{"compound": "fluorinated α-phase Al2O3(0001) with 15.3 F per square nanometre", "system": "reaction Al(CF3COO)3* → Al vacancy + Al(CF3COO)3(g) at a top Al atom (originally bonded to 3 O and 3 F), surface area of 1.37 nm² per cell", "method": "ωB97M-V//r2SCAN+rVV10", "remark": "not checked against measurements", "energy change on desorption of the etch product [eV]": 3.53}
{"compound": "FeCl2(10-14)", "system": "reaction FeI* + Cl* → Fe vacancy + FeClI(g) at a top Fe atom (originally bonded to 5 Cl), surface area of 1.50 nm² per cell", "method": "r2SCAN+rVV10", "remark": "not checked against measurements; includes a rearrangement of the surface; the vacancy's form may be peculiar to r2SCAN+rVV10", "energy change on desorption of the etch product [eV]": 2.38}
{"compound": "GaF3(01-12) surface at its five-coordinated site", "system": "reaction Ga(SCH3)* + 2 F* → Ga vacancy + GaF2(SCH3)(g) at a top Ga atom (originally bonded to 5 F), surface area of 2.01 nm² per cell", "method": "HSE06-D3(BJ)//r2SCAN+rVV10", "remark": "not checked against measurements", "energy change on desorption of the etch product [eV]": 4.21}
{"compound": "SnF4(001)", "system": "reaction Sn(C2H5)* + 3 F* → Sn vacancy + SnF3(C2H5)(g) at a top Sn atom (originally bonded to 6 F), surface area of 1.65 nm² per cell", "method": "rev-vdW-DF2//r2SCAN+rVV10", "remark": "not checked against measurements", "energy change on desorption of the etch product [eV]": 3.59}